Q: What does DFT-HSE06 give for interstitial Si in diamond cubic Si in Fd-3m (charge -1, spin 1/2, about C2v symmetry, nucleus: Si with 4 Si at 2.35 to 2.37 Å, 5.25 Å from the atom with the most spin, mean of 4 alike) (remark: probably depends on the cell's size; sensitive to the k-mesh; rough, as it's sensitive to the k-mesh; the isotropic part lacks core polarization)?
A: The A_iso(²⁹Si) is -5.22 MHz and the anisotropic ²⁹Si hyperfine constant b (A∥ = a + 2b) is -1.48 MHz.